Computed values

Within RPBE//r2SCAN+rVV10, the etch step (*O)Si(OH)3 + H2O(g) + H2O(g) → *OH + H2O(g) + Si(OH)4(g) (H2O breaking the last Si-O back bond, with a second H2O as the proton's relay; once the site has reacted with 1 H2O) on hydroxylated (0001) surface of α-quartz SiO2 with 9.7 geminal Si-OH groups per nm² (A_cell = 1.44 nm²) (remark: not checked against measurements) is found to have a ΔE_ads of the co-adsorbed reactant pair (negative if favorable) of -0.47 eV, a ΔE_rxn with reactants and products at infinite separation of 0.23 eV, an energy of the separated products relative to the separated reactants for the best site found of -0.14 eV and an energy change on forming the adsorbed products from the separated reactants of -0.50 eV.